Computed values

According to DFT-r2SCAN, grain-boundary diffusion of Al along the Σ11 (113)[11̄0] symmetric tilt boundary of fcc Rh (remark: this method missed its lab check) has an Em of the substitutional Al–Rh vacancy pair along [11̄0] of 0.87 eV, an Em of the substitutional Al–Rh vacancy pair along [332̄] of 1.61 eV, a diffusion barrier of the Al interstitial or interstitialcy along [11̄0] of 2.06 eV and a diffusion barrier of the Al interstitial or interstitialcy along [332̄] of 2.13 eV.